Calculated properties

HSE06 gives Mg2Si2PSbAs2 (space group No. 5) (-1.5% equibiaxial strain in (001)) a calculated band gap of 1.51 eV.
PBEsol+SOC predicts that V2Pt3 (space group No. 139) has a calculated band gap of 0.00 eV.